First-principles data

At the r2SCAN on HSE06 geometries level, a Li–S defect pair (LiAl–SN) in wurtzite AlN [P63mc, #186] (charge +2, spin 3/2, about C3v symmetry, nucleus: N with 3 Al at 1.90 to 1.94 Å and 1 Li at 2.05 Å, with the most spin, mean of 3 alike) (remark: the ground state is unsure) shows an e²Qq/h (¹⁴N) of 5.14 MHz and an atomic spin population (Voronoi partitioning) of 0.720 electrons.